ωB97X-D3(BJ) predicts that gaseous MoCl4I⁻ (triplet, anion of: tetrachloroiodomolybdenum) has a zero-point energy EZP of 0.158 eV, a lowest harmonic vibrational frequency of 67 cm⁻¹ and a highest harmonic frequency ω_max of 425 cm⁻¹. ωB97X-D3(BJ) predicts that gaseous MgCl(NMe2)⁺ (doublet, cation of: chloro(dimethylamido)magnesium) has a zero-point energy EZP of 2.225 eV. ωB97X-D3(BJ) predicts that gaseous HfCl3(OtBu)⁺ (doublet, cation of: (tert-butoxo)trichlorohafnium) has a zero-point energy EZP of 3.453 eV. ωB97X-D3(BJ) predicts that gaseous HfCl3(NMe2)⁺ (doublet, cation of: trichloro(dimethylamido)hafnium) has a zero-point energy EZP of 2.286 eV. ωB97X-D3(BJ) gives gaseous SnCl2(NMe2)⁺ (singlet, cation of: dichloro(dimethylamido)tin) a zero-point energy EZP of 2.328 eV. ωB97X-D3(BJ) gives gaseous GeMe2(NMe2) (name: (dimethylamido)dimethylgermanium) a zero-point energy EZP of 4.234 eV. ωB97X-D3(BJ) predicts that gaseous Te(SiH3)⁻ (singlet, anion of: (silyl)tellurium) has a zero-point energy EZP of 0.670 eV, a lowest harmonic vibrational frequency of 391 cm⁻¹ and a highest harmonic frequency ω_max of 2134 cm⁻¹. ωB97X-D3(BJ) predicts that gaseous TeCl(SMe) (name: chloro(methanethiolato)tellurium) has a zero-point energy EZP of 1.105 eV, a lowest harmonic vibrational frequency of 70 cm⁻¹ and a highest harmonic frequency ω_max of 3186 cm⁻¹. ωB97X-D3(BJ) predicts that gaseous SnH3(OH)⁻ (doublet, anion of: trihydrido(hydroxo)tin) (remark: the ion is at best metastable) has a zero-point energy EZP of 0.800 eV, a lowest harmonic vibrational frequency of 117 cm⁻¹ and a highest harmonic frequency ω_max of 3858 cm⁻¹. ωB97X-D3(BJ) gives gaseous PFCl (name: chlorofluorophosphorus) a zero-point energy EZP of 0.105 eV. ωB97X-D3(BJ) gives gaseous Rh(NMe2)3⁺ (doublet, cation of: tris(dimethylamido)rhodium) (remark: a structure keeps a stray imaginary mode) a zero-point energy EZP of 6.721 eV. ωB97X-D3(BJ) gives gaseous HfH3 (name: hafnium trihydride) a zero-point energy EZP of 0.393 eV. ωB97X-D3(BJ) gives gaseous Fe(PF3)2⁻ (quartet, anion of: bis(trifluorophosphine)iron) a zero-point energy EZP of 0.535 eV. ωB97X-D3(BJ) gives gaseous Al(allyl)3⁺ (doublet, rearranged, cation of: tris(allyl)aluminium) a zero-point energy EZP of 5.731 eV. ωB97X-D3(BJ) gives gaseous InMe2(CH2tBu)⁺ (doublet, cation of: dimethyl(neopentyl)indium) a zero-point energy EZP of 6.000 eV. ωB97X-D3(BJ) gives gaseous BH⁺ (doublet, cation of: boron monohydride) a zero-point energy EZP of 0.158 eV and an ωe of 2548 cm⁻¹.